With HSE06, we obtain for YPt3P (P4mm) a compression modulus of 184 GPa.
With PET-MAD-S 1.6+D3(BJ) (machine-learned potential), we obtain for AuPS$_2$ (Pm) a compression modulus of 27 GPa.
Calculations on Ag6TeO6 (R-3) with PBEsol yield a compression modulus of 69 GPa.
With optB88-vdW, we obtain for RuPtAl$_2$ (P4/mmm) a compression modulus of 202 GPa.
Calculations on ZrVW$_4$ (F-43m) with PBEsol yield a compression modulus of 236 GPa.
With PET-OMAD-S (machine-learned potential), we obtain for ScHfZr$_3$ (Cm) a compression modulus of 82 GPa.
Calculations on CaPdGa$_2$Pb (I4mm) with PET-OMat-S (machine-learned potential) yield a compression modulus of 53 GPa.
Calculations on HfZrTiN$_3$ (P-6m2) with PET-MAD-S 1.6 (machine-learned potential) yield a compression modulus of 242 GPa.